Task: estimate the HSE06 result for Ga2BaGeO6 [No. 146] (ordered R3 structure with 33% unlike-atom pairs).
Answer: calculated energy gap 2.5 eV

Task: estimate the TASK result for TiCu2Ga5 [I4/mmm].
Answer: average DOS within approximately ±0.2 eV of the Fermi level 0.239 states/eV per atom

Task: estimate the revTPSS result for SiC [No. 156] (+1% isotropic strain within the (11-20) plane).
Answer: calculated minimum direct band gap 2.638 eV
As measured, unstrained SiC (3C, F-43m) has a smallest direct gap of 6.0 eV (298 K).

Q: What does rev-vdW-DF2 give for SnZrHfSe6 [No. 148]?
A: The volume is 26 Å^3/atom.

Task: estimate the PBEsol result for PbGaYSi [No. 123].
Answer: single-crystal elastic constant C33 95.53 GPa, single-crystal elastic constant C44 22.63 GPa, Poisson's ratio (Voigt–Reuss–Hill average) 0.312, polycrystalline longitudinal sound velocity 3.701 km/s, isotropic aggregate VS 1.934 km/s and θD from the mean sound velocity 231.7 K

Task: estimate the PET-OMat-S (machine-learned potential) result for V5Co [Cmmm].
Answer: formation energy -0.1 eV per atom

Task: estimate the MACE-MPA-0 (machine-learned potential) result for V2Ti3C3N2 [No. 139].
Answer: single-crystal elastic constant C44 154.2 GPa, Poisson's ratio (Voigt–Reuss–Hill average) 0.236, polycrystalline longitudinal sound velocity 9.960 km/s, isotropic aggregate VS 5.857 km/s and θD from the mean sound velocity 911.1 K

Q: What does LDA+U give for ordered Mg0.5Zn0.5O [No. 156] (under uniaxial strain of +3% in the [11-20] direction)?
A: The electron band mass is 0.28 m₀.

Q: What does PBEsol give for Ga3PdPt2LaCa2 [No. 38] (at p = 3 GPa)?
A: The calculated energy gap is 0.0 eV.

Task: estimate the r2SCAN result for Ga4SiC4 [No. 186].
Answer: volume 12 Å^3/atom

Task: estimate the SevenNet-l3i5 (machine-learned potential) result for Ni8Co4Fe [No. 12] (at p = 8 GPa).
Answer: volume 10 Å^3/atom

Task: estimate the HSE06 result for Ni4RhTa [No. 216].
Answer: calculated energy gap 0.0 eV

Task: estimate the r2SCAN result for ordered NbGa0.75Al0.25 [No. 25].
Answer: ρ 7.626 g/cm^3, avg. NN distance rNN 2.546 Å, a 3.518 Å, lattice constant b 3.773 Å, cell parameter along the c axis 9.970 Å and average of the 7 shortest interatomic distances from the Nb site 2.754 Å

Task: estimate the optB88-vdW result for LiAg9 [No. 47] (remark: doubtful: it includes the strain energy of another functional's geometry).
Answer: formation energy 0.0 eV per atom

Q: What does GW (G₀W₀@r2SCAN) give for Ga2TeS [R3m] (-3% uniaxial strain along [1-100], other dimensions held)?
A: The calculated minimum direct band gap is 1.579 eV.

Task: estimate the rev-vdW-DF2 result for Ni4Co4N [No. 139] (+3.6% strain along [001], no Poisson relaxation).
Answer: average DOS within approximately ±0.2 eV of the Fermi level 1.466 states/eV per atom, spin polarization ratio near the Fermi energy -61.44 % and largest local magnetic moment (spin contribution) 1.270 Bohr magnetons

Task: estimate the PBEsol+DMFT result for Au5PtRhFe [No. 25].
Answer: maximum dynamically screened moment of a d shell in the paramagnetic state 2.852 Bohr magnetons and max. d-shell μ_inst 2.967 Bohr magnetons

Q: What does PBEsol give for CrCuO4 [No. 63] (remark: doubtful: this method may have relaxed the cell to another structure than the given one)?
A: The calculated energy gap is 0.0 eV.

Task: estimate the PET-OMat-S (machine-learned potential) result for Cd4CuPd5 [No. 123].
Answer: arithmetic mean of the Voigt and Reuss shear moduli 40.26 GPa, Hill-averaged Young's modulus 108.3 GPa, single-crystal elastic constant C11 152.8 GPa, single-crystal elastic constant C12 86.22 GPa, single-crystal elastic constant C13 107.3 GPa and single-crystal elastic constant C33 139.9 GPa

Task: estimate the PBEsol result for Pt2Nb3W3 [No. 25].
Answer: formation energy -0.2 eV per atom

Q: What does PBEsol give for RhMnHf2 [No. 123]?
A: The softest optical mode frequency at q = 0 (negative if unstable) is 83.29 cm-1.

Q: What does PET-OMAD-S (machine-learned potential) give for CaGeTe2 [No. 123]?
A: The arithmetic mean of the Voigt and Reuss shear moduli is 25.91 GPa, the Hill-averaged Young's modulus is 63.95 GPa, the single-crystal elastic constant C11 is 75.35 GPa, the single-crystal elastic constant C12 is 39.97 GPa, the single-crystal elastic constant C13 is 4.76 GPa and the single-crystal elastic constant C33 is 111.0 GPa.

Q: What does PBEsol give for Nb10W [No. 12]?
A: The volume is 17 Å^3/atom.

Task: estimate the HSE06 result for Ru2BaSiP [No. 107].
Answer: volume 20 Å^3/atom

Task: estimate the PET-MAD-S 1.6 (machine-learned potential) result for Sn4Mo3ReW4 [No. 38] (-1.5% isotropic strain within the (100) plane).
Answer: strain energy Es 6.871 meV per atom and average in-plane normal stress (+ tensile, − compressive) -4.030 GPa

Task: estimate the PBEsol result for NiCo3Fe4 [No. 139].
Answer: ρ 8.677 g/cm^3, avg. NN distance rNN 2.418 Å, a 3.969 Å, cell parameter along the c axis 11.15 Å and average of the 12 shortest interatomic distances from the Ni site 2.551 Å

Task: estimate the r2SCAN result for PbBi2O5 [No. 36].
Answer: electron band mass 0.58 m₀

Q: What does MACE-MPA-0 (machine-learned potential) give for La2Ni4RhB4 [Fmmm] (remark: doubtful: it relaxed to a cell whose proportions differ from the given one's by over 8%)?
A: The K0 is 159 GPa.

Task: estimate the PBEsol result for ordered Hf0.5Ti0.5WSi [No. 38].
Answer: formation energy -0.2 eV per atom

Q: What does r2SCAN give for PbHgS2 [P3m1] (on the lattice of SnHgS2)?
A: The average DOS within approximately ±0.2 eV of the Fermi level is 0.120 states/eV per atom, the single-crystal elastic constant C11 is 76.30 GPa, the single-crystal elastic constant C12 is 32.53 GPa, the single-crystal elastic constant C13 is 4.21 GPa, the single-crystal elastic constant C33 is 8.40 GPa and the single-crystal elastic constant C44 is -5.97 GPa.

Task: estimate the r2SCAN result for Al2Cu12MgLi [No. 44] (-1.6% isotropic strain within the (010) plane).
Answer: calculated energy gap 0.0 eV

Q: What does SOGGA11 give for Chevrel-phase Mo6US8 (+2% isotropic strain within the (10-10) plane)?
A: The net magnetic moment μ is 0.1 μB/atom.